First-principles data

hexagonal SrAuGe (P-6m2) by HSE06 => calculated band gap 0.00 eV
monoclinic BaSrPtI (P21/m) by HSE12 => calculated band gap 0.00 eV
monoclinic RbC2N2Br (C2/m), -1.5% (001) biaxial strain by EV93 => calculated band gap 5.52 eV
TaRh2 (Cmcm), -3.6% biaxial strain in the (010) plane by PBEsol => calculated band gap 0.00 eV
MgZr2N (R-3m) by HSE06 => calculated band gap 0.00 eV
monoclinic gadolinium pyrosilicate (C2/m), +0.75% (100) biaxial strain by HSE06 => calculated band gap 6.29 eV
rhombohedral Si2Se3 (R-3m), constrained to the Ge2Se3 lattice by HSE06 => calculated band gap 0.00 eV
tetragonal barium peroxide (I4/mmm), -4.5% (110) biaxial strain by evGW0@r²SCAN => calculated band gap 4.09 eV
monoclinic VCu4 (C2/m) by HISS (remark: not the ground state) => calculated band gap 0.00 eV
trigonal RaSr2Se3 (P-3m1) by rev-vdW-DF2 => calculated band gap 2.06 eV
tetragonal Nb2Ni3RhAl6 (I4mm), pressurized to 20 GPa by SG4 => calculated band gap 0.00 eV
tetragonal SnGe4C (I-4m2), ε_biax = +1.5% in the (001) plane, all other strains zero by HSE06 => calculated band gap 0.00 eV
orthorhombic BeZn4SeTe4 (Imm2), -1.5% (001) biaxial strain by vdW-DF3-opt1 => calculated band gap 1.24 eV
YTiBr6 (R3) by PBEsol+SOC => calculated band gap 0.00 eV
orthorhombic BaAg2SnS4 (I222), -1.2% uniaxial strain parallel to [010] by evGW@r²SCAN => calculated band gap 1.78 eV [experimental value: unstrained BaAg2SnS4 (orthorhombic, I222): band gap 1.88 eV (single crystal)]
rhombohedral Sn3SeS5 (R3), uniaxial [11-20] strain of -2.25%, laterally clamped by GW (G₀W₀@r²SCAN) => calculated band gap 2.21 eV